Calculated properties

r²SCAN gives cubic Nb (space group #229) (in tension along [100], other stresses relaxed) (remark: not checked against measurements; in r2SCAN an instability sets in before the peak) an engineering strain at the peak of the tensile stress–strain curve of 17.5 %.